Simulation summary

According to r2SCAN with spin-orbit coupling, NaSbTeSe (space group Cc) has a spin splitting at the valence edge in r2SCAN of 151 meV, a Rashba coefficient of the valence edge in r2SCAN of 3.20 eV Å, a share of the valence edge's spins on one axis in r2SCAN of 99 %, an overall share of the valence edge's spins on one axis in r2SCAN of 90 % and a spin splitting at the conduction edge in r2SCAN of 261 meV.
According to r2SCAN with spin-orbit coupling, TlBiSeI2 (space group P2_1/m) has a spin splitting at the valence edge in r2SCAN of 0.000 meV, a Rashba coefficient of the valence edge in r2SCAN of 0.00 eV Å, a spin splitting at the conduction edge in r2SCAN of 0.000 meV, a Rashba coefficient of the conduction edge in r2SCAN of 0.00 eV Å and a valley splitting of the valence edge in r2SCAN of 0.000 meV.
At the r2SCAN with spin-orbit coupling level, Tl3SbS4 (space group I-43m) shows a spin splitting at the valence edge in r2SCAN of 0.000 meV, a spin splitting at the conduction edge in r2SCAN of 60 meV, a Rashba coefficient of the conduction edge in r2SCAN of 0.00 eV Å and a valley splitting of the valence edge in r2SCAN of 0.000 meV.
According to r2SCAN with spin-orbit coupling, CsCuHfTe2S (space group Cmcm) has a spin splitting at the valence edge in r2SCAN of 0.000 meV, a Rashba coefficient of the valence edge in r2SCAN of 0.00 eV Å, a spin splitting at the conduction edge in r2SCAN of 0.000 meV, a Rashba coefficient of the conduction edge in r2SCAN of 0.00 eV Å and a valley splitting of the valence edge in r2SCAN of 0.000 meV.